Crystal & Symmetry & System & Method & DOS within ~0.4 eV of E$_F$ [states/eV per atom] & Half-trace of the in-plane stress tensor (compression negative) [GPa] \\
\hline
GaSn$_{11}$ & Cm, #8 & -2.4% equibiaxial strain in (001), other strain components zero & GGA-PBEsol & 0.450 & -3.284 \\